Computed values

Boltzmann equation in r²SCAN+rVV10, with Te's mass set to 64 gives La₂GaTe (space group No. 63) (temperature: 300, mass of: Te, mass: 64.0) (remark: without scattering by electrons or spins; metallic, and in good metals electrons carry most of the heat; the lattice part leaves out scattering by electrons, so may be too high) a r2SCAN lattice thermal conductivity κ_lat in the b direction at 300 K from the Boltzmann transport equation with one element's mass altered of 2.47 W/m·K and a κph ∥ c (300 K, phonon BTE, DFT-r2SCAN, modified mass for one element) of 5.60 W/m·K.
r2SCAN meta-GGA predicts that Pb₂ZrTiO₆ (space group No. 146) has a calculated density of 7.98 g/cc, a ΔE vs. competing phases of 31 meV atom⁻¹ and an E_coh of 5.92 eV/atom.
r2SCAN meta-GGA predicts that Ti3PdC2 (space group P63/mmc) has a heat of formation of -0.87 eV/atom.
r2SCAN meta-GGA gives Ti2SnSi3 (space group C2221) a bulk modulus of 126 GPa.
Boltzmann equation in the hybrid HSE06 predicts that Ti₂VO₄ (space group No. 43) has a proportion of lattice thermal conductivity due to interband phonon tunnelling at 300 K (Boltzmann transport, HSE06) of 4.96 % and a mean fractional phonon linewidth ⟨Γ/ω⟩ at T = 300 K from HSE06 of 1.4 %.
r2SCAN meta-GGA predicts that PrCr₂Si₂C (space group No. 123) (remark: 4f moments left out) has a largest atom-resolved magnetic moment of 1.50 μB, a μ_0M_s of 0.00 T, a magnitude of the spin polarisation P at the Fermi energy of 0.00 % and an energy gain of the FM state over the most stable alternative spin configuration of -12 meV per magnetic atom.
r2SCAN meta-GGA gives Sc₅As₂ (space group No. 15) a mean atomic volume of 21.4 Å³ per atom.
Boltzmann equation in r²SCAN+rVV10 gives K₃SnTe₃ (space group No. 14) a mean ratio of phonon line width to phonon frequency at 300 K (DFT-BTE, r2SCAN) of 14.70 %.
r2SCAN meta-GGA predicts that the (10-12) surface of Sc2Zr3N4 (space group P-3m1) has an E_vac − EF of 3.06 eV.
HSE06 hybrid DFT gives chalcopyrite MgSnAs₂ (temperature: 300) a highest principal lattice thermal conductivity at 300 K from the Peierls–Boltzmann equation with the HSE06 hybrid functional of 14.54 W/m·K, an average isotopically pure lattice thermal conductivity at 300 K (BTE, HSE06) of 14.23 W/m·K, a 4-phonon scattering normalised by total scattering for heat-transporting modes at 300 K (phonon Boltzmann equation, HSE06 hybrid DFT) of 9.8 %, a κ-weighted median phonon MFP (HSE06, BTE, 300 K) of 296.7 nm, a lattice thermal conductivity along the a axis at 300 K from the Boltzmann transport equation with HSE06 of 13.66 W/m·K and a lattice contribution to the thermal conductivity along b at 300 K (Boltzmann transport, HSE06 hybrid functional) of 13.66 W/m·K.
r2SCAN meta-GGA gives the (110) facet of Lu₃BO₆ (space group No. 36) a specific surface energy of 1.50 J/m².
r2SCAN meta-GGA predicts that the (110) facet of Si₂BP (space group No. 122) has a specific surface energy of 1.90 J/m².
Meep, on r²SCAN predicts that Sc₂Hf₃N₄ (space group No. 12) has a wire grid polarizer contrast ratio at 365 nm of 12.6 dB and a transmittance of the wire-grid polariser at a wavelength of 365 nm of 58 %.
r2SCAN meta-GGA predicts that CdGaON (space group No. 31) has a mean atomic volume of 13.4 Å³ per atom.
r2SCAN meta-GGA gives D019 ZrNi₃ a heat of formation of -0.44 eV/atom.
HSE06 hybrid DFT predicts that AgZn₂InPo₄ (space group No. 121) has a magnetization M of 0.00 Bohr magnetons per atom.